First-principles data

| compound | case | method | result |
|---|---|---|---|
| gas-phase protonolysis TS for HfI4 + (CH3)2NNH2 → Hf(CH3N(CH3)NH)I3 + HI | step 1 of 2 on the singlet surface | ωB97X-D3(BJ) | imaginary frequency ν‡ (absolute value) 51 cm-1; Hirshfeld group charge Q of the atoms originating from the first reactant -0.40 e |
| transition state of the gas-phase abstraction W((CH3)3CN)2(N(CH3)2)2 + CH3 → W(CH3C(CH2)(CH3)N)((CH3)3CN)(N(CH3)2)2 + CH4 | on the doublet potential energy surface | ωB97X-D3(BJ) | imaginary frequency ν‡ (absolute value) 1860 cm-1; Hirshfeld group charge Q of the atoms originating from the first reactant 0.03 e; sum of atomic spin populations over the first reactant 0.52 |
| transition state for gas-phase ligand exchange between Ta(C2H5)(CH3)3Cl and Zn(C2H5)2 to give Ta(C2H5)2(CH3)3 and Zn(C2H5)Cl | singlet reaction channel | ωB97X-D3(BJ) | imaginary frequency ν‡ (absolute value) 75 cm-1; Hirshfeld group charge Q of the atoms originating from the first reactant -0.19 e |
| transition state of the gas-phase ligand exchange SiH3N(CH3)2 + Si(CH3)3(N(CH3)2) → SiH2(N(CH3)2)2 + SiH(CH3)3 | singlet reaction channel | ωB97X-D3(BJ) | imaginary frequency ν‡ (absolute value) 153 cm-1; internuclear distance R(Si–Si) of the extra bond between the two reacting species 2.88 angstrom; Mayer bond order of the additional Si–Si bond between the two reactants 0.16; Hirshfeld group charge Q of the atoms originating from the first reactant -0.05 e |
| second transition state for cleavage of the Y–O bond in the Y2O3 cluster model Y(OH)2(H2O)-OY(OH)2(H2O) by HF2⁻ in water | 3 further explicit waters, etchant at 1 mol/L, a path on which the metal first binds the new group; at this point: Y-F forms | B3LYP-D4/C-PCM | imaginary frequency (absolute value) 96 cm-1 |
| transition state for gas-phase ligand exchange between Ti(CH3)2I2 and Al(CH3)3 to give Ti(CH3)3I and Al(CH3)2I | singlet reaction channel | ωB97X-D3(BJ) | imaginary frequency ν‡ (absolute value) 495 cm-1; Hirshfeld group charge Q of the atoms originating from the first reactant -0.03 e |
| the first transition state in the aqueous cleavage of the Zr-N bond of ZrF3-NHZr(OH)3 (a cluster model of the oxidised surface of a nitride of Zr) by H2O2 (keeping its O-O bond) | 3 further explicit waters, etchant at 1 mol/L, a path on which the metal first binds the new group; at this point: Zr-O forms | B3LYP-D4/C-PCM | imaginary frequency (absolute value) 116 cm-1; angle between the forming bond and the leaving-group bond 70 deg |
| Al(CH3)3 + HBr → Al(CH3)2Br + CH4 protolysis transition state in the gas phase | singlet reaction channel | ωB97X-D3(BJ) | imaginary frequency ν‡ (absolute value) 493 cm-1; Hirshfeld group charge Q of the atoms originating from the first reactant -0.06 e |
| SiBr3OH + H2O → SiBr2(OH)2 + HBr protolysis transition state in the gas phase | singlet reaction channel | ωB97X-D3(BJ) | imaginary frequency ν‡ (absolute value) 158 cm-1; Hirshfeld group charge Q of the atoms originating from the first reactant -0.26 e |
| transition state of the gas-phase ligand exchange Mo((CH3)3CN)2Cl2 + SiH3N(CH3)2 → Mo((CH3)3CN)2(N(CH3)2)Cl + SiH3Cl | singlet reaction channel | ωB97X-D3(BJ) | imaginary frequency ν‡ (absolute value) 18 cm-1; Hirshfeld group charge Q of the atoms originating from the first reactant 0.02 e |
| first-order saddle point along the gas-phase abstraction path from Al(CH3)2Cl + CF3 to Al(CH2)(CH3)Cl + CHF3 | on the doublet potential energy surface | ωB97X-D3(BJ) | imaginary frequency ν‡ (absolute value) 1669 cm-1; Hirshfeld group charge Q of the atoms originating from the first reactant -0.05 e; sum of atomic spin populations over the first reactant 0.49 |
| transition structure for Co(C2H5)Cl2I formation from CoCl2 and CH3CH2I by gas-phase oxidative addition | quartet PES | ωB97X-D3(BJ) | imaginary frequency ν‡ (absolute value) 118 cm-1; Hirshfeld group charge Q of the atoms originating from the first reactant -0.26 e; sum of atomic spin populations over the first reactant 3.02 |
| transition state of the gas-phase ligand exchange MoHCp(CO)3 + AlCl3 → MoCpCl(CO)3 + AlHCl2 | singlet reaction channel | ωB97X-D3(BJ) | imaginary frequency ν‡ (absolute value) 252 cm-1; Hirshfeld group charge Q of the atoms originating from the first reactant 0.41 e |
| transition state of the gas-phase protolysis Pt(MeCp)(CH3)2Cl + HCl → Pt(MeCp)(CH3)Cl2 + CH4 | step 1 of 2 on the singlet surface | ωB97X-D3(BJ) | imaginary frequency ν‡ (absolute value) 545 cm-1; internuclear distance R(Pt–H) of the additional bond between the two reactant fragments 1.95 angstrom; Pt–H Mayer BO (additional inter-reactant bond) 0.17; Hirshfeld group charge Q of the atoms originating from the first reactant 0.45 e |
| In(CH3)I2 + HI → InI3 + CH4 protolysis transition state in the gas phase | singlet reaction channel | ωB97X-D3(BJ) | imaginary frequency ν‡ (absolute value) 1128 cm-1; Hirshfeld group charge Q of the atoms originating from the first reactant -0.03 e |
| the transition state of the gas-phase oxidative addition CuCl + GeH4 → CuH(GeH3)Cl | triplet path | ωB97X-D3(BJ) | imaginary frequency ν‡ (absolute value) 1030 cm-1; Hirshfeld group charge Q of the atoms originating from the first reactant 0.08 e; sum of atomic spin populations over the first reactant 1.26 |
| first transition state in the aqueous cleavage of the Si-N bond of Si(NHSiH3)3-NH2 (a cluster model of silicon nitride) by HO2⁻ (keeping its O-O bond) | 3 further explicit waters, etchant at 1 mol/L, associative path; at this point: Si-O forms | B3LYP-D4/C-PCM | imaginary frequency (absolute value) 112 cm-1 |
| transition state of the gas-phase protolysis Rh(acac)(cod) + (CH3)2NNH2 → Rh(CH3N(CH3)NH)(cod) + Hacac | singlet path; Hacac: acetylacetone (enol), acac: acetylacetonate, cod: 1,5-cyclooctadiene | ωB97X-D3(BJ) | imaginary frequency ν‡ (absolute value) 110 cm-1; Hirshfeld group charge Q of the atoms originating from the first reactant 0.13 e |
| the transition state of the gas-phase abstraction Mo(PhMe)2 + H → Mo(cyclo[C(CH2)CHCHCHCHCH])(PhMe) + H2 | doublet path | ωB97X-D3(BJ) | imaginary frequency ν‡ (absolute value) 1464 cm-1; Hirshfeld group charge Q of the atoms originating from the first reactant 0.03 e; sum of atomic spin populations over the first reactant 0.56 |
| transition structure for IrH2I(CO)3 formation from IrH(CO)3 and HI by gas-phase oxidative addition | singlet reaction channel | ωB97X-D3(BJ) | imaginary frequency ν‡ (absolute value) 55 cm-1; Hirshfeld group charge Q of the atoms originating from the first reactant 0.07 e |
| transition state for gas-phase ligand exchange between SiH(CH3)3 and SiCl(CH3)3 to give SiHCl(CH3)2 and Si(CH3)4 | step 2 of 2 on the singlet surface | ωB97X-D3(BJ) | imaginary frequency ν‡ (absolute value) 173 cm-1; internuclear distance R(H–Cl) of the additional bond between the two reactant fragments 1.96 angstrom; H–Cl Mayer BO (additional inter-reactant bond) 0.21; Hirshfeld group charge Q of the atoms originating from the first reactant 0.20 e |
| the transition state of the gas-phase protolysis PtF6 + CH3OH → Pt(CH3O)F5 + HF | triplet path, step 2 of 2 | ωB97X-D3(BJ) | imaginary frequency ν‡ (absolute value) 135 cm-1; Hirshfeld group charge Q of the atoms originating from the first reactant -0.27 e; sum of atomic spin populations over the first reactant 0.99 |
| transition structure for Rh(C2H5)Cl3I formation from RhCl3 and CH3CH2I by gas-phase oxidative addition | singlet reaction channel | ωB97X-D3(BJ) | imaginary frequency ν‡ (absolute value) 192 cm-1; internuclear distance R(Rh–C) of the additional bond between the two reactant fragments 2.48 angstrom; Rh–C Mayer BO (additional inter-reactant bond) 0.17; internuclear distance R(Rh–H) of the additional bond between the two reactant fragments 2.09 angstrom; Rh–H Mayer BO (additional inter-reactant bond) 0.13; Hirshfeld group charge Q of the atoms originating from the first reactant -0.21 e |
| transition structure for MoH(OH)Br4 formation from MoBr4 and H2O by gas-phase oxidative addition | singlet reaction channel | ωB97X-D3(BJ) | imaginary frequency ν‡ (absolute value) 1210 cm-1; Hirshfeld group charge Q of the atoms originating from the first reactant 0.06 e |